Simulation summary

Crystal; Symmetry; Case; Theory; Result
Bh-ordered PtCo; -; (11-20) slab, 9.4 Å thick film; DFT (PBEsol); "mean nearest-neighbour (NN) spacing 2.480 Å; film thickness t from the outermost nuclear positions 7.978 Å; closest atom–atom distance 2.367 Å"
SrNiO2; Cmcm; (001) surface, 5.6 Å film; DFT (PBEsol); "mean nearest-neighbour (NN) spacing 2.006 Å; film thickness t from the outermost nuclear positions 3.799 Å; closest atom–atom distance 1.800 Å"
Pb3SnO4; Pm; sheet, 2 layers; PBE+D3(BJ); "mean nearest-neighbour (NN) spacing 2.205 Å; vertical distance between the top and bottom atoms 8.648 Å; average interlayer spacing 5.883 Å"
monoclinic hafnium dioxide; P2_1/c; (010) slab, 5.2 Å thick film; DFT (PBEsol); "mean nearest-neighbour (NN) spacing 1.969 Å; film thickness t from the outermost nuclear positions 4.127 Å; closest atom–atom distance 1.920 Å"
LaCuOSe (lanthanum copper oxyselenide); P4/nmm; (100) slab, 8.1 Å thick film; DFT (PBE); "mean nearest-neighbour (NN) spacing 2.348 Å; film thickness t from the outermost nuclear positions 6.276 Å; closest atom–atom distance 2.262 Å"
ordered Hg0.5Zn0.5S0.5Se0.5; R3m; (11-20) slab, 16.3 Å thick film; DFT (PBEsol); "mean nearest-neighbour (NN) spacing 2.377 Å; film thickness t from the outermost nuclear positions 14.78 Å; closest atom–atom distance 2.255 Å"
delafossite copper indium oxide; -; (11-20) slab, 8.3 Å thick film; DFT (PBEsol); "mean nearest-neighbour (NN) spacing 1.891 Å; film thickness t from the outermost nuclear positions 6.584 Å; closest atom–atom distance 1.800 Å"
CsCl-type SiRu; Pm-3m; (110) surface, 4.1 Å film; DFT (PBEsol); "mean nearest-neighbour (NN) spacing 2.457 Å; film thickness t from the outermost nuclear positions 1.996 Å; closest atom–atom distance 2.457 Å"
ordered In0.2Ga0.2Al0.6As; Imm2; (100) slab, 4.1 Å thick film; DFT (PBEsol); "mean nearest-neighbour (NN) spacing 2.423 Å; film thickness t from the outermost nuclear positions 3.025 Å; closest atom–atom distance 2.393 Å"
Ag; -; (001) film, about 10 Å thick, with Cu for the outermost Ag; DFT (PBE); "mean nearest-neighbour (NN) spacing 2.723 Å; vertical distance between the top and bottom atoms 7.543 Å; nearest-neighbour separation between a substitutional atom and the host film 2.671 Å"
ordered PbS0.5Se0.5; R-3m; (11-20) slab, 6.5 Å thick film; DFT (PBE); "mean nearest-neighbour (NN) spacing 2.937 Å; film thickness t from the outermost nuclear positions 4.313 Å; closest atom–atom distance 2.890 Å"
InRbTe2; -; film with its surfaces parallel to the (101) planes, ca. 8 Å thick, outermost rubidium exchanged for potassium; DFT (PBEsol); "mean nearest-neighbour (NN) spacing 2.936 Å; vertical distance between the top and bottom atoms 6.644 Å; nearest-neighbour separation between a substitutional atom and the host film 3.542 Å"
ordered PbS0.5Te0.5; P3m1; (11-20) slab, 6.5 Å thick film; DFT (PBEsol); "mean nearest-neighbour (NN) spacing 2.766 Å; film thickness t from the outermost nuclear positions 4.577 Å; closest atom–atom distance 2.536 Å"
HfVSi4; Amm2; (010) surface, 7.1 Å film; DFT (PBE); "mean nearest-neighbour (NN) spacing 2.481 Å; film thickness t from the outermost nuclear positions 6.032 Å; closest atom–atom distance 2.364 Å"
In2GaSb3; Imm2; (100) surface, 9.0 Å film; DFT (r2SCAN); "mean nearest-neighbour (NN) spacing 2.715 Å; film thickness t from the outermost nuclear positions 7.468 Å; closest atom–atom distance 2.639 Å"
ordered MnSi0.5Ge0.5; P2_1; (100) slab, 4.6 Å thick film; DFT (PBE); "mean nearest-neighbour (NN) spacing 2.409 Å; film thickness t from the outermost nuclear positions 3.330 Å; closest atom–atom distance 2.362 Å"
simple cubic Ge; Pm-3m; (001) surface, 10.8 Å film; DFT (PBE); "mean nearest-neighbour (NN) spacing 2.611 Å; film thickness t from the outermost nuclear positions 7.893 Å; closest atom–atom distance 2.611 Å"
AgBa2Sb; Fm-3m; (110) slab, 8.9 Å thick film; DFT (PBE); "mean nearest-neighbour (NN) spacing 3.553 Å; film thickness t from the outermost nuclear positions 5.782 Å; closest atom–atom distance 3.534 Å"
ordered Ta0.5Nb0.5Al3; C2/m; (010) slab, 5.8 Å thick film; DFT (PBE); "mean nearest-neighbour (NN) spacing 2.714 Å; film thickness t from the outermost nuclear positions 3.904 Å; closest atom–atom distance 2.683 Å"
GaSb; -; (100) film, about 11 Å thick, with Bi for the outermost Sb; rev-vdW-DF2; "mean nearest-neighbour (NN) spacing 2.889 Å; vertical distance between the top and bottom atoms 9.582 Å; nearest-neighbour separation between a substitutional atom and the host film 2.929 Å"
TaHfC2; P4/mmm; (110) slab, 4.5 Å thick film; DFT (PBEsol); "mean nearest-neighbour (NN) spacing 2.191 Å; film thickness t from the outermost nuclear positions 2.290 Å; closest atom–atom distance 2.131 Å"
NiPdSi2; Pmc2_1; (010) slab, 17.8 Å thick film; DFT (PBE); "mean nearest-neighbour (NN) spacing 2.349 Å; film thickness t from the outermost nuclear positions 16.61 Å; closest atom–atom distance 2.310 Å"
AlGaNP; P3m1; (11-20) slab, 3.5 Å thick film; DFT (PBEsol); "mean nearest-neighbour (NN) spacing 1.919 Å; film thickness t from the outermost nuclear positions 2.778 Å; closest atom–atom distance 1.775 Å"
orthorhombic NiGe; Pnma; (100) surface, 5.4 Å film; DFT (PBE); "mean nearest-neighbour (NN) spacing 2.357 Å; film thickness t from the outermost nuclear positions 4.885 Å; closest atom–atom distance 2.315 Å"